First-principles data

copper (Cu) [Fm-3m], fluorine interstitial defect, another low site, F next to 4 Cu, 1.55 Å from the nearest ideal Cu site | r2SCAN | shortest fluorine-copper distance 1.93 Å